Computed values

When Sb4SSeTe4 (C2/m, no. 12) is calculated with r²SCAN+D3(BJ), the calculated VBM–CBM gap is 0.00 eV.

When AlAs (F-43m) is measured, the band gap is 2.2 eV (zinc blende, 300 K). When zinc-blende AlAs (F-43m, no. 216) is calculated with DFT-PBEsol, the calculated VBM–CBM gap is 1.39 eV.

We ran DFT-PBEsol on a W3Ge2Si4(010) slab (Fmm2, no. 42) (t_film = 13.8 Å) and found that its calculated VBM–CBM gap is 0.00 eV.

Experiment gives FeS (P-62c) a band gap of 0.1 eV (p-type). We ran DFT (r2SCAN) on FeS (Pnma) and found that its calculated VBM–CBM gap is 0.00 eV.